DFT results

CsH(100) [Fm3̄m]/BiVO₄(010) [C2/c] heterojunction | r2SCAN+rVV10 with HSE06 band edges | E_v(CsH) - E_v(BiVO₄) 2.24 eV | E_c(CsH) - E_c(BiVO₄) 2.33 eV